Computed values

Calculations on In3Ga3AsP5 (space group Pm, no. 6) with r2SCANh yield a mixing enthalpy with respect to Cmmm InGaP2 and Cmmm InGaAs2 of 1.802 meV atom⁻¹.